Formula, System, Method, Remark, Result
(CH3)2NNH2 on NH-precovered Ir(111) (7.8 NH/nm²), surface cell area 1.03 nm², optB88-vdW//rev-vdW-DF2, the same calculation in rev-vdW-DF2 missed its lab check on clean surfaces; the layer has a lower arrangement that the search missed, ΔE_ads (negative for stable adsorption) -0.86 eV
MoO2(acac)2 adsorbed on Mo(110) precovered with 9.1 O per nm², "1.75 nm² cell, acac: acetylacetonate", optB88-vdW//rev-vdW-DF2, the same calculation in rev-vdW-DF2 missed its lab check on clean surfaces, ΔE_ads (negative for stable adsorption) -5.05 eV
CF2/α-cristobalite SiO2(101) with 4.9 NH2 nm⁻², "undissociated, 0.61 molecules/nm²", r²SCAN+rVV10, "not checked against measurements; the surface is metastable, as it has a lower form; at best metastable, as a reacted form is lower in r2SCAN+rVV10", binding energy to the surface (negative if bound) -0.61 eV
O2 on clean InAs(110), "undissociated, 0.64 molecules/nm²", HSE06-D3//r²SCAN+rVV10, the same calculation in r2SCAN+rVV10 missed its lab check; a bond of the surface opens, binding energy to the surface (negative if bound) -0.49 eV
NH2 adsorbate on the clean (110) face of rutile-structured SnO2, "undissociated, 0.78 molecules/nm²", RPBE-D3//r²SCAN+rVV10, not checked against measurements; depends on the slab's thickness, binding energy to the surface (negative if bound) -1.31 eV
MoO2Cl2 on the 2×1 reconstructed Si(100) surface terminated by one Br per dimer atom, "undissociated, 0.85 molecules/nm²", ωB97M-V//r²SCAN+rVV10, "not checked against measurements; at best metastable, as a reacted form is lower in r2SCAN+rVV10", binding energy to the surface (negative if bound) -0.37 eV
SiH2I2/Si-terminated TaSi2(10-12) with an Br precoverage of 7.9 nm⁻², surface cell area 1.53 nm², r²SCAN+rVV10//rev-vdW-DF2, the same calculation in rev-vdW-DF2 missed its lab check on clean surfaces; the surface itself rearranges; an adsorbed state may be short-lived; it may split as it lands; the layer has a lower arrangement that the search missed; may include a further rebuilding of the surface, ΔE_ads (negative for stable adsorption) -0.46 eV
Ru(EtCp)2 adsorbed on amorphous HfO2 with 6.7 F per nm², "undissociated, 0.84 molecules/nm²", RPBE-D3//r²SCAN+rVV10, "not checked against measurements; one small patch, and a learned potential made the glass; the surface is metastable, as it has a lower form", binding energy to the surface (negative if bound) -1.23 eV
"O2 adsorbed on fluorinated wurtzite ZnO(0001), with 5.6 bridging F per nm²", "undissociated, 0.92 molecules/nm²", RPBE-D3//r²SCAN+rVV10, not checked against measurements; the slab has an unscreened polarization field, binding energy to the surface (negative if bound) -0.14 eV
SiH3CH3 adsorbed on Si-terminated C54-TiSi2(111) precovered with 10.3 Cl per nm², 1.36 nm² cell, optB88-vdW//rev-vdW-DF2, the same calculation in rev-vdW-DF2 missed its lab check on clean surfaces; the surface itself rearranges; the layer rearranges into a lower form than its reference; may include a further rebuilding of the surface, ΔE_ads (negative for stable adsorption) -0.36 eV
"CH4 on CH3-precovered (7.6 nm⁻²) Ni-terminated δ-Ni2Si(100), b<a<c", surface cell area 1.05 nm², optB88-vdW//rev-vdW-DF2, the same calculation in rev-vdW-DF2 missed its lab check on clean surfaces; the search may have missed a lower arrangement of the layer, ΔE_ads (negative for stable adsorption) -0.17 eV; coverage-induced change in adsorption energy from the clean surface (positive if weaker) 0.08 eV
chd adsorbed on Ru(0001) precovered with 2.9 PF3 per nm², "1.02 nm² cell, chd: 1,3-cyclohexadiene", r²SCAN+rVV10//rev-vdW-DF2, the same calculation in rev-vdW-DF2 missed its lab check on clean surfaces, ΔE_ads (negative for stable adsorption) -2.82 eV; coverage-induced change in adsorption energy from the clean surface (positive if weaker) 0.07 eV
Si2H6 adsorbate on tetragonal MoSi2(112) (Si termination) precovered with CO at 9.7 nm⁻², surface cell area 1.24 nm², r²SCAN+rVV10//rev-vdW-DF2, the same calculation in rev-vdW-DF2 missed its lab check on clean surfaces; the surface itself rearranges; the layer has a lower arrangement that the search missed; may include a further rebuilding of the surface, ΔE_ads (negative for stable adsorption) -0.35 eV; coverage-induced change in adsorption energy from the clean surface (positive if weaker) 0.03 eV
NO(ads) on NiAl(100) with Al termination, -, r²SCAN+rVV10//rev-vdW-DF2, the same calculation in rev-vdW-DF2 missed its lab check, "ΔE_ads (negative for stable adsorption) -4.09 eV; formation energy referenced to gas-phase NH3, H2O and H2 0.37 eV"
trimethylchlorosilane adsorbed on clean GaSb(110), "undissociated, 0.63 molecules/nm²", r²SCAN+rVV10, this method missed its lab check, binding energy to the surface (negative if bound) -0.56 eV
SiHCl3 on clean Cu(100), "undissociated, 0.99 molecules/nm²", vdW-DF2, "the same calculation in r2SCAN+rVV10 missed its lab check; at best metastable, as a reacted form is lower in r2SCAN+rVV10", binding energy to the surface (negative if bound) -0.34 eV